Calculated properties

With r2SCAN-D4//ωB97X-D3(BJ), we obtain for the gas-phase dissociative electron attachment e⁻ + CrO2H(NMe2) → CrO2(NMe2) + H⁻ (remark: not checked against measurements; the double hybrid and the other functionals disagree) a thermodynamic threshold (T = 0 K) of 1.81 eV.
With PBE0-D3(BJ)//ωB97X-D3(BJ), we obtain for the gas-phase ion-pair formation e⁻ + Zr(OMe)4(NHMe2) → Zr(OMe)3(NHMe2)⁺ + OCH3⁻ + e⁻ (remark: not checked against measurements) a thermodynamic threshold (T = 0 K) of 7.38 eV.
With PBE0-D3(BJ)//ωB97X-D3(BJ), we obtain for the gas-phase dissociative electron attachment e⁻ + LaH(NMe2)2 → LaH(NMe2) + NMe2⁻ (remark: not checked against measurements) a thermodynamic threshold (T = 0 K) of 3.05 eV.
Calculations on the gas-phase dissociative electron attachment e⁻ + WCl5(thf) → WCl4(thf)⁻ + Cl (thf: tetrahydrofuran) with B2GP-PLYP-D3(BJ)//ωB97X-D3(BJ) (remark: not checked against measurements) yield a thermodynamic threshold (T = 0 K) of 1.14 eV.
With CCSD(T)//ωB97X-D3(BJ), we obtain for the gas-phase ion-pair formation e⁻ + InMe2(NEtMe) → InMe2⁻ + NEtMe⁺ (rearranged) + e⁻ (remark: not checked against measurements) a thermodynamic threshold (T = 0 K) of 6.69 eV.
With PBE0-D3(BJ)//ωB97X-D3(BJ), we obtain for the gas-phase dissociative ionization e⁻ + MnCp(CO)(NH3) → Mn(CO)(NH3)⁺ + Cp + 2 e⁻ (remark: not checked against measurements; a ground state's spin is unsure) a thermodynamic threshold (T = 0 K) of 8.57 eV.
Calculations on the gas-phase dissociative ionization e⁻ + Se(NHMe)(NEtMe) → Se(NHMe)⁺ + NEtMe + 2 e⁻ with r2SCAN-D4//ωB97X-D3(BJ) (remark: not checked against measurements) yield a thermodynamic threshold (T = 0 K) of 9.73 eV.
Calculations on the gas-phase dissociative electron attachment e⁻ + Mg(OH)(Me-amd) → Mg(Me-amd)⁻ + OH (Me-amd: N,N'-dimethylacetamidinato) with ωB97M-V//ωB97X-D3(BJ) (remark: not checked against measurements) yield a thermodynamic threshold (T = 0 K) of 4.41 eV.